Task: estimate the transition-state theory on CCSD(T)//PBE0-D3(BJ) result for the gas-phase reaction NiBr2 + H2 → NiHBr + HBr (remark: not checked against measurements; the saddle lies below the separated products; the program warned about an electronic state; a large T1 diagnostic; oxidative addition wasn't searched).
Answer: decadic logarithm of the rate per molecule (s⁻¹) at T = 200 °C with 100 Pa of the co-reactant -7.6, decadic logarithm of the rate per molecule (s⁻¹) at T = 300 °C with 100 Pa of the co-reactant -5.2 and decadic logarithm of the rate per molecule (s⁻¹) at T = 400 °C with 100 Pa of the co-reactant -3.4

Task: estimate the DFT-r2SCAN result for an O atom (bonded to 2 In and 2 Ga at 1.91 to 2.32 Å) in amorphous In-Ga-O with In:Ga = 2:1 (undefected host, quenched structure no. 7) (remark: such values missed their lab check; a learned potential made the glass).
Answer: ¹⁷O C_Q 2.70 MHz and ηQ 0.61

Task: estimate the DFT-r2SCAN result for the K(i)–C(O) complex in α-quartz SiO2 (P3221) (M_tot = 0 μ_B at q = +3, M_tot = 1 μ_B at q = +2) (remark: it has rearranged away from the named sites; the same atoms are lower as another defect; the pair isn't bound at some charges; an unsure charge correction; this method missed its lab check).
Answer: charge-state transition level (+3/+2) referenced to the VBM 0.00 eV and charge-state transition level (+3/+2) under the CBM 6.60 eV

Task: estimate the DFT-HSE06 result for the Mn(i)–Ga(Si) complex in diamond cubic Si (defect charge +1, electron spin 5/2, point symmetry close to C_3v).
Answer: total spin-up minus spin-down population of the Ga atoms 0.05 electrons, total spin-up minus spin-down population of the Mn atoms 4.21 electrons and total spin-up minus spin-down population of the Si atoms 0.73 electrons

Task: estimate the r2SCAN+rVV10//rev-vdW-DF2 result for the CH3CHCH2 adsorbate on the Al/Ru-terminated RuAl(110) facet (remark: the same calculation in rev-vdW-DF2 missed its lab check on binding energies; the slab's lower magnetic state isn't used).
Answer: Gibbs adsorption energy within the harmonic approximation at 200 °C and 10 Pa -0.27 eV, Gibbs adsorption energy within the harmonic approximation at 300 °C and 10 Pa -0.01 eV and Gibbs adsorption energy within the harmonic approximation at 400 °C and 10 Pa 0.26 eV

Task: estimate the DFT-r2SCAN result for Fe on Ga's site next to interstitial Li in beta-Ga2O3 (C2/m) (in its lowest form at each charge) (remark: not checked against measurements).
Answer: charge-state transition level (+1/0) referenced to the VBM 2.49 eV, d(ET − EV)/dp, +1/0 level 12 meV/GPa and ∂(E_CBM − ε(+1/0))/∂P 33 meV/GPa

Task: estimate the RPBE on r2SCAN geometries result for Al migration by the vacancy mechanism in TiSi2 (Cmcm) (on Si's site, paired with a vacancy of Si, axes a < c < b) (remark: not checked against measurements; activation energies built on it missed their lab check).
Answer: migration energy along [100] 0.70 eV, upper bound on Em for in-plane migration in (010) 0.71 eV, upper bound on the 3D migration barrier 1.86 eV and energy of the highest solute–vacancy exchange transition state above the lowest-energy solute–vacancy pair 0.46 eV

Q: What does rev-vdW-DF2 give for a single Re adatom on bare MgO(100) (unreacted with the surface) (remark: the same calculation in r2SCAN+rVV10 missed its lab check)?
A: The adatom adsorption energy vs. free atom, sign chosen so that positive means bound is 0.95 eV.